SiSe2 (silicon diselenide) [No. 152], -1% (0001) biaxial strain; GGA-PBEsol; ΔE vs. the undeformed cell 1.320 meV/atom; average in-plane stress (tensile positive) -0.663 GPa
hexagonal gallium(II) sulfide, +4.5% (0001) biaxial strain; LDA; ΔE vs. the undeformed cell 35.27 meV/atom; average in-plane stress (tensile positive) 5.627 GPa
Zr2GeSiO8 [No. 82], -1.5% (110) biaxial strain; GGA-PBE; ΔE vs. the undeformed cell 5.448 meV/atom; average in-plane stress (tensile positive) -5.287 GPa
AgInBi [No. 44], uniaxial strain ε = +1% along [010]; r²SCAN (remark: doubtful); ΔE vs. the undeformed cell 0.125 meV/atom
La2NP [No. 166], biaxially strained by +1% in the (0001) plane, cell otherwise fixed; GGA-PBE; ΔE vs. the undeformed cell 2.864 meV/atom; average in-plane stress (tensile positive) 2.003 GPa
FeNiB2 [No. 26], [001], [010] shear strain component = +2.25%; PET-MAD-S 1.6 (machine-learned potential); ΔE vs. the undeformed cell 1.610 meV/atom; tangential stress 3.037 GPa
MgZn3O4 [No. 25], +0.75% (001) biaxial strain; BLYP+D3; ΔE vs. the undeformed cell 0.261 meV/atom; average in-plane stress (tensile positive) 0.510 GPa
Ge3SiO8 [No. 10], +0.8% (010) biaxial strain; PET-OMAD-S (machine-learned potential); ΔE vs. the undeformed cell 1.404 meV/atom; average in-plane stress (tensile positive) 3.009 GPa